Calculated properties

## Ba2SnOS3 in Immm
DFT (r2SCAN) results
CBM effective mass: 0.34 m_e

## MgPb2SnTe4 in P2/m
PET-MAD-S 1.6 (machine-learned potential) results
B0: 41 GPa

## MgGa2SnO6 in P-3m1
r2SCAN+D3(BJ) results
lowest q = 0 optical phonon frequency ν_opt (minus sign if imaginary): 54.83 1/cm
κl,avg (300 K): 22.88 W/(m K)
in-plane (⊥ c) lattice thermal conductivity at room temperature: 32.58 W/(m K)
average lattice thermal conductivity of the isotopically pure crystal at room temperature: 23.75 W/(m K)

## CdIn2SiO6 in R3
MACE-MPA-0+D3(BJ) (machine-learned potential) results
elastic stiffness constant C44: 54.94 GPa
Voigt-Reuss-Hill Poisson ratio ν_VRH: 0.324
longitudinal acoustic velocity (polycrystalline average): 6.108 km s⁻¹
transverse sound velocity vt of the polycrystalline aggregate: 3.119 km s⁻¹
θD^el: 459.6 K

## Mg2ZnSSeTe in C2
DFT (PBEsol) results
B0: 50 GPa

## Li2GeSe3 in Imm2, +2% biaxial strain in (001), no Poisson relaxation
DFT (r2SCAN) results
remark: without LO-TO splitting
highest Γ-point phonon frequency: 340 1/cm

## SrCaSSe in R3m
r2SCAN+D3(BJ)-ATM results
lowest q = 0 optical phonon frequency ν_opt (minus sign if imaginary): 123.6 1/cm
mean high-frequency relative permittivity: 4.706
directionally averaged long-wavelength refractive index: 2.169
extraordinary minus ordinary refractive index: -0.001

## Sr4Au4As3P in Imm2
HISS results
remark: doubtful: it includes the strain energy of another functional's geometry
energy of mixing ΔE_mix (reference states: SrAuP and SrAuAs, both in space group Cmc21): 1.201 meV per atom

## Hf3C2O in P-3m1
SevenNet-0 (machine-learned potential) results
lowest q = 0 optical phonon frequency ν_opt (minus sign if imaginary): 77.62 1/cm

## CdHg4Se2Te3 in R3m
GAM results
calculated band-gap energy: 0.00 eV

## BeCdSe2 in P-4m2, +1% biaxial strain in (001), no Poisson relaxation
DFT (r2SCAN) results
calculated smallest direct gap: 1.983 eV

## AlNbPt2 in P4/mmm
hybrid DFT (HSE06) results
lowest q = 0 optical phonon frequency ν_opt (minus sign if imaginary): 85.54 1/cm

## AlB2N3 in Cmc21
optB88-vdW results
atomic volume: 7.4 Å³ per atom

## CsKZrF6 in P312, (10-10) in-plane biaxial strain of -3%
DFT (PBEsol) results
lowest q = 0 optical phonon frequency ν_opt (minus sign if imaginary): 18.73 1/cm
mean high-frequency relative permittivity: 1.980
directionally averaged long-wavelength refractive index: 1.407

## LaIrIn2 in Cmcm
hybrid DFT (HSE06) results
atomic volume: 23.3 Å³ per atom

## BeCd2Se3 in Cc
DFT (PBEsol) results
remark: without LO-TO splitting
highest Γ-point phonon frequency: 478 1/cm

## HfCoNiSi3 in R3m
DFT (r2SCAN) results
lowest q = 0 optical phonon frequency ν_opt (minus sign if imaginary): 114.0 1/cm

## BaHfN2 in I-42d
PET-MAD-S 1.6 (machine-learned potential) results
lowest q = 0 optical phonon frequency ν_opt (minus sign if imaginary): 87.89 1/cm

## Al4PAs3 in R3m, (0001) in-plane biaxial strain of +2%
DFT (PBEsol) results
remark: without LO-TO splitting
highest Γ-point phonon frequency: 425 1/cm

## Zr2C in C2/m
hybrid DFT (HSE06) results
atomic volume: 17.2 Å³ per atom

## SnPtS2Se2 in P-3m1
r2SCAN+D3(BJ) results
formation energy: -0.52 eV per atom

## α-aluminium fluoride in R-3c
r2SCAN+D3(BJ)-ATM results
highest phonon frequency at q = 0 for the cell used in the calculation: 700.1 1/cm

## HfCo2In in Fm-3m
MS2 results
calculated band-gap energy: 0.00 eV

## Ba2TaO4 in I4/mmm
hybrid DFT (HSE06) results
average DOS within approximately ±0.2 eV of the Fermi level: 0.240 states/eV per atom
G_VRH: 51.72 GPa
Young's modulus E in the Hill approximation: 135.0 GPa
elastic stiffness constant C11: 214.4 GPa
elastic stiffness constant C12: 52.81 GPa
elastic stiffness constant C13: 77.87 GPa

## CuNiSn4 in P4/mmm
DFT (PBEsol) results
ρλ along the c-axis: 10.25 10⁻¹⁶ Ω m²

## BaPtZn2Si in I4mm, on the lattice of BaPtZn2Ge
DFT (PBEsol) results
average DOS within approximately ±0.2 eV of the Fermi level: 0.431 states/eV per atom
free-carrier plasma energy averaged over all directions: 4.402 eV
ħω_p,ab: 4.101 eV
ωp ∥ c: 4.949 eV
ρ0λ averaged over transport directions: 17.48 10⁻¹⁶ Ω m²
bulk resistivity × MFP, basal plane: 17.30 10⁻¹⁶ Ω m²

## Pt2Cu3Al3 in P-62m
DFT (LDA) results
remark: doubtful: it includes the strain energy of another functional's geometry
formation energy: -0.49 eV per atom

## MgPbHg2S4 in Cm
optB88-vdW results
calculated smallest direct gap: 0.755 eV

## TiVGe in P4/nmm
r2SCAN+rVV10 results
average DOS within approximately ±0.2 eV of the Fermi level: 0.526 states/eV per atom

## LaLuZrGa2 in I-4m2, 2 GPa
DFT (r2SCAN) results
lattice parameter a: 4.428 Å
lattice parameter c: 12.35 Å
density: 7.469 g cm⁻³
average nearest-neighbor distance: 2.821 Å
shortest Lu nearest-neighbour distance: 2.881 Å
maximum distance from Lu to its first-shell neighbors: 3.131 Å

## Zn2Sn2As3Sb in C2, (001) in-plane biaxial strain of -1.6%
mBJ results
calculated band-gap energy: 0.54 eV

## Pd5PtAg2 in P2/m
HISS results
lowest q = 0 optical phonon frequency ν_opt (minus sign if imaginary): 54.77 1/cm